DFT results

Calculations on a (201) slab of tetragonal Gd2Mo3O12 with HSE06, as a correction to r2SCAN yield a HSE06 electron affinity of 3.72 eV and an IP_HSE06 of 8.81 eV.

With r2SCAN, we obtain for Nd2CoC [Immm] a bulk modulus B of 52 GPa.

Calculations on a (11-20) slab of Y2ScGa3O9 [P63cm] with r2SCAN yield a surface energy γ of 0.95 J/m².

Calculations on Ga_i in ThFeAsN [P4/nmm] with r2SCAN yield a relaxation volume Ω_rel of an interstitial gallium atom of 24.8 Å3 and a Ga-induced change in net cell magnetic moment (one atom added) of 1 Bohr magnetons.

With r2SCAN, we obtain for Y5Co2B6 [R-3m] (element: Y) an average screening contribution to the Y 3d5/2 shift of 0.28 eV.

With the study of doping limits (r2SCAN+rVV10, against HSE06's band edges), we obtain for In6S7 [P21/m] a depth of the n-type pinning level below the bottom of the conduction band of 0.426 eV and a p-type doping limit above the VBM of 0.02 eV.

With r2SCAN, we obtain for a (0001) slab of NdDy3 [P63/mmc] (remark: on (0001), next to Dy and Nd) a r2SCAN energy of H2 fragments coadsorbed on neighboring sites of -2.03 eV.

Calculations on NiSb2O4 [P42/mbc] (element: Ni) with PBEsol+U+V (U and V by linear response) yield a largest atomic magnetic moment from PBEsol+U+V of 1.71 Bohr magnetons.

Calculations on Cs2PSe5 [P-1] with HSE06 yield a calculated band gap of 2.33 eV.

Calculations on MgNb4O10 [P1] with r2SCAN yield a net magnetization of 0.00 μB/atom.

With r2SCAN+rVV10, we obtain for SrBe2As2 [I4/mmm] (remark: another defect is cheaper) an energy cost of the most favourable interchange of two atoms of different species of 4.78 eV.

Calculations on a (104) slab of KAg2Te2 [I4/mmm] with r2SCAN+rVV10 yield a surface energy γ of 0.38 J/m².